Simulation summary

crystal, space group, case, theory, remark, result
Ga1 In3 N1 Sb3, "Pm, no. 6", -, r2SCAN+rVV10, -, mean density of states in a window of roughly ±0.2 eV centred on E_F 0.270 states/eV per atom
Mg1 Se3 Zn2, "I-4m2, no. 119", "(001) biaxial strain, ε = -3%", optPBE-vdW, -, calculated lowest direct bandgap 1.514 eV
Ge1 P1 Ru2 Sr1, "I4mm, no. 107", -, optB88-vdW, -, mean density of states in a window of roughly ±0.2 eV centred on E_F 0.495 states/eV per atom
Br6 Rb1 Sc1 Zn1, "P312, no. 149", -, GGA-PBEsol, -, bulk modulus B_0 15 GPa
Se4 Sn1 Zn2, "P-42m, no. 111", -, PBEsol+U, -, conduction-band effective mass 0.09 m₀
Hf3 N3 Ti1, "R3m, no. 160", -, r²SCAN, -, enthalpy of formation -1.6 eV atom⁻¹
Ca1 Cd2 O4 Zn1, "Imma, no. 74", -, LDA, doubtful, direction-averaged hole mass m_h (harmonic mean) 0.774 m₀
Al1 F6 Rh1, "R-3, no. 148", "uniaxial [1-100] strain of +3%, laterally clamped", r²SCAN, without LO-TO splitting, ω_max(Γ) 657 1/cm
Br1 Cl3 Cs2 In1 K1, "Pm, no. 6", -, GGA-PBEsol, -, V/N 37 Å³/atom
Mg3 S1 Te2, "Cc, no. 9", "(001) biaxial strain, ε = +1.5%", HSE, -, calculated E_gap 3.0 eV
Mg2CdZnTeSe3, Pmm2, -, LDA, -, enthalpy of formation -0.8 eV atom⁻¹
Au2 In1 Sb1, "R-3m, no. 166", +0.8% axial strain in the [1-100] direction, r²SCAN, -, V/N 23 Å³/atom